DFT results

| compound | case | method | remark | result |
|---|---|---|---|---|
| low-density a-InGaZnO$_4$ (ρ = 5.24 g/cm³) | O atom (neighbours Zn at 1.92 Å (which has 4 O), Zn at 2.01 Å (3 O), In at 2.07 Å (5 O), In at 2.42 Å (5 O)), quenched sample no. 1, free of defects | LAK ΔSCF on r2SCAN geometries | not checked against measurements; a learned potential made the glass | ΔBE(O 1s) relative to the O mean in the defect-free film -0.43 eV |
| gaseous MoCp2Br2⁻ | doublet, in loosely held pieces, anion of: dibromobis(cyclopentadienyl)molybdenum | ωB97M-V//ωB97X-D3(BJ) | - | electronic energy of the quartet relative to the doublet 0.56 eV |
| p(2×1)-O/Mo(110) (0.5 ML, threefold hollow) | C atom (bonded to 3 H and Al; one of 2 alike) of intact adsorbed AlMe2(OiPr), adsorbate coverage of 0.89 per nm² | PBEsol ΔSCF on r2SCAN+rVV10 geometries | not checked against measurements; at best metastable, as a reacted form is lower; the hole is probably overscreened in this small cell | C 1s binding energy shift relative to C bonded to 3 H and Al in gas-phase dimethylaluminum isopropoxide, after adding the work function of the adsorbate-free surface -1.05 eV |
| CH$_3$C(C)NCCH* → CH$_3$C(C)NC* + CH* on Co/Si-terminated CoSi(100) | - | optB88-vdW//rev-vdW-DF2 | the same calculation in rev-vdW-DF2 missed its lab check | activation energy from the adsorbed reactant 1.30 eV |
| α-cristobalite SiO$_2$(101) slab with single (Q3) silanols at a coverage of 4.9 nm⁻² | O atom (in C10H12HfLaO3; bonded to Hf and La; accepting an H bond from O) of the adsorbed product of the step Hf-O-H* + LaCp3 → Hf-O-La(C5H5)2* + CpH (earlier: HfCl4 binds at O-H and loses Cl as HCl, then H2O replaces the grafted group's Cl with OH, releasing HCl (three times)), adsorbate coverage of 0.61 per nm² | HSE06 ΔSCF on r2SCAN+rVV10 geometries | its lab check passed, but had no case like this; the product may have lower forms | O 1s XPS binding energy referred to the vacuum level of the surface before adsorption and calibrated to a single measured peak 535.45 eV; O 1s binding energy shift relative to the substrate peak -2.50 eV |
| A15 Nb$_3$Al | - | optB88-vdW//rev-vdW-DF2 | not checked against measurements | harmonic-level free energy change on formation from the elements at 200 °C -0.172 eV per atom; harmonic-level free energy change on formation from the elements at 300 °C -0.172 eV per atom; harmonic-level free energy change on formation from the elements at 400 °C -0.172 eV per atom |
| the gas-phase dissociative ionization e⁻ + SeH(iPr) → Se(iPr) + H⁺ + 2 e⁻ | - | PBE0-D3(BJ)//ωB97X-D3(BJ) | not checked against measurements | thermochemical threshold at 0 K 16.77 eV |
| vacuum-separated Hf$_{0.5}$Zr$_{0.5}$O$_2$ (111) slab containing 8 cation layers and constructed from the monoclinic structure (space group P21/c) | Hf planes alternating with Zr planes, H$_2$O coverage: 4 per 49 Å² cell on each face | r2SCAN on r2SCAN+rVV10 geometries | the same calculation in r2SCAN+rVV10 missed its lab check | surface formation energy (mean of both faces, relative to the crystal and free H2O at 0 K) -0.19 J/m^2; adsorption energy per H$_2$O relative to the bare film (negative if favorable) -1.225 eV |